Ba$_{3}$CdN (P6$_{3}$/mmc) by r²SCAN -> calculated density 4.84 g cm⁻³, signed distance to the hull of all other phases (positive above) -8 meV per atom, cohesive energy 2.89 eV atom⁻¹, DOS(E$_{F}$) 0.30 per eV per atom
BaZn$_{2}$Sb$_{2}$ (I4/mmm) by r²SCAN+rVV10 -> calculated density 6.26 g cm⁻³, signed distance to the hull of all other phases (positive above) 55 meV per atom, cohesive energy 2.85 eV atom⁻¹, DOS(E$_{F}$) 0.06 per eV per atom
Y$_{2}$PF$_{2}$ (R-3m) by r²SCAN+rVV10 -> calculated density 4.60 g cm⁻³, signed distance to the hull of all other phases (positive above) 263 meV per atom, cohesive energy 5.72 eV atom⁻¹, DOS(E$_{F}$) 0.30 per eV per atom
Cs$_{3}$As$_{5}$O$_{9}$ (P31m) by r²SCAN+rVV10 -> calculated density 4.12 g cm⁻³, signed distance to the hull of all other phases (positive above) -12 meV per atom, cohesive energy 4.12 eV atom⁻¹
Cd$_{3}$(AsO$_{4}$)$_{2}$ (P-1) by r²SCAN -> calculated density 5.52 g cm⁻³, signed distance to the hull of all other phases (positive above) 10 meV per atom, cohesive energy 3.86 eV atom⁻¹
CaBi3 (Fm-3m) by r²SCAN -> calculated density 8.76 g cm⁻³, signed distance to the hull of all other phases (positive above) 243 meV per atom, cohesive energy 2.46 eV atom⁻¹, DOS(E$_{F}$) 0.54 per eV per atom
Sm(OH)S·H$_{2}$O (Pm) by vdW-DF-cx -> calculated density 4.59 g cm⁻³
BaFe2O4 (Cmc21) by r²SCAN+U -> calculated density 4.77 g cm⁻³, signed distance to the hull of all other phases (positive above) -25 meV per atom; vs experiment: density = 4.806 g/cm³ (orthorhombic, X-ray density, XRD Rietveld refinement)